First-principles data

According to DFT-LDA, ordered Si0.5Ge0.5 (I2_12_12_1, orthorhombic) has a volume of 20.8 A^3/atom. At the DFT-LDA level, 2H-NbSe2 (P63/mmc) (+1.5% biaxial strain in the (0001) plane) shows an electronic density of states near the Fermi level (within about 0.2 eV) of 1.002 states/eV per atom, a ΔE vs. the undeformed cell of 5.900 meV per atom and an average in-plane stress (tensile positive) of 2.850 GPa. At the TASK level, Mn3HgSTe3 (C2, monoclinic) shows a maximum spin magnetic moment on a single atom of 4.345 μ_B. According to DFT (PBEsol), IrMgP (P-6m2, hexagonal) has a volume of 16.5 A^3/atom.